DFT results

Crystal & Case & Method & Remark & Lattice parameter in the armchair direction [Å] & a$_{zigzag}$ [Å] & Thickness measured from the bottom atomic plane to the top atomic plane [Å] & Ferroelectric displacement of the metal atoms in the armchair direction [Å] & 2D polarization (in-plane) [pC/m] & Metal-ion effective charge averaged over its polar off-centering [e] \\
\hline
2D GeSe (monolayer, SnS prototype) & under -2% uniaxial strain along the armchair direction, zigzag lattice constant fixed, relaxed from a polar initial structure & LDA & not checked against measurements & 3.945 & 3.913 & 2.65 & 0.178 & 233 & 6.3 \\